Calculated properties

Formula & Symmetry & Method & Calculated band gap Eg [eV] \\
\hline
NiSb₄Y₂ & P-4m2, No. 115 & r2SCAN+rVV10 & 0.00 \\